First-principles data

InGaSe2 in R3m, sheet, 3 layers; HSE06 (remark: doubtful); ionization energy: 6.01 eV